DFT results

Pb₂Cd₂SnSe₅ (space group C2/m, #12) by r²SCAN -> hole effective mass mh* harmonically averaged over directions 0.241 m₀
CuAgAs₂N₄ (space group I-4, #82) by SOGGA -> D(E) averaged from about 0.2 eV below to about 0.2 eV above EF 0.295 states/eV per atom
Cu5Zn4In (space group P4/mmm), -0.8% uniaxial strain along [110] by r²SCAN -> atomic volume 13 Å^3/atom
Pt₂NiCo₃ (space group C2/m, #12) by HSE -> magnetic moment 1.3 μ_B/atom
Mg₁₂Zn₂In₃Ga (space group P-6, #174), +2% (10-10) biaxial strain by GGA-PBEsol -> atomic volume 21 Å^3/atom
Ti2MoRuN4 (space group P-6m2) by SevenNet-l3i5 (machine-learned potential) -> heat of formation -0.7 eV atom⁻¹
Hf₂ZrGeO₈ (space group Cmmm, #65) by GGA-PBEsol -> atomic volume 12 Å^3/atom
W₂MoVTe₈ (space group P3m1, #156), +0.75% (0001) biaxial strain by r2SCAN+rVV10 -> lattice constant a 3.587 Å, c 28.22 Å, ρ_calc 8.108 g cm⁻³, nearest-neighbor distance averaged over all atoms 2.726 Å, shortest Mo nearest-neighbour distance 2.732 Å, largest Mo–ligand distance in the first coordination shell 2.732 Å
SrCaO2 (space group R-3m), +2% biaxial strain in the (0001) plane, other dimensions held by TASK -> me* 0.58 m₀
TaSiC₂ (space group P3m1, #156), +1.6% (0001) biaxial strain by r²SCAN -> atomic volume 13 Å^3/atom
Ni₃Ag₆InSb (space group Cm, #8), under uniaxial strain of +1% in the [010] direction, other dimensions fixed by GGA-PBEsol -> computed band gap 0.0 eV
Nb₃Zr₂W₃ (space group Immm, #71), +1.2% shear deformation between [100] and [001] by HSE -> computed band gap 0.0 eV
PuNTe (space group P4/nmm, #129), +2% (001) biaxial strain by PBEsol+SOC -> D(E) averaged from about 0.2 eV below to about 0.2 eV above EF 1.757 states/eV per atom, maximum site-projected spin moment 3.493 Bohr magnetons, highest atom-resolved orbital moment mL in absolute value 1.417 Bohr magnetons
ThSi2-type YSi₂ by HSE -> heat of formation -0.6 eV atom⁻¹
SrCd₂P₂ (space group P-3m1, #164) by r²SCAN -> GH 37.51 GPa, Hill Young's modulus EH 93.07 GPa, C11 120.6 GPa, C12 36.38 GPa, C13 32.29 GPa
LiLuS₂ (space group R-3m, #166), -3% (0001) biaxial strain by SCAN -> computed band gap 2.1 eV
V₅ReRu₄ (space group P4/mmm, #123) by optB88-vdW -> heat of formation -0.3 eV atom⁻¹
NaLi2CrF6 (space group R-3), on the lattice of NaLi2MoF6 by DSH -> computed band gap 12.1 eV
TiFe₄Ir (space group F-43m, #216), uniaxial strain ε = +2.4% along [001] by GGA-PBEsol -> D(E) averaged from about 0.2 eV below to about 0.2 eV above EF 1.206 states/eV per atom, near-EF spin polarization -14.90 %, maximum site-projected spin moment 1.722 Bohr magnetons, orbital moment of the most magnetic element 0.085 Bohr magnetons, strain energy 4.480 meV/atom, uniaxial stress (tension positive) 5.141 GPa
TiTcPdAl (space group F-43m) by mTASK -> D(E) averaged from about 0.2 eV below to about 0.2 eV above EF 0.080 states/eV per atom
Zn₂CuGaSe₄ (space group Amm2, #38) by MACE-MPA-0 (machine-learned potential) -> atomic volume 23 Å^3/atom
NaAlSiS4 (space group I-4) by GGA-PBEsol (remark: doubtful) -> me* 1.23 m₀
Ga₆N₄PAs (space group P3m1, #156) by SevenNet-0 (machine-learned potential) (remark: doubtful: it relaxed to a cell whose proportions differ from the given one's by over 8%; without LO-TO splitting) -> maximum zone-center phonon frequency (no LO-TO splitting) 598 1/cm
CaHfN₂ (space group P4/nmm, #129) by SCAN -> computed lowest direct band-gap energy E_dir 2.183 eV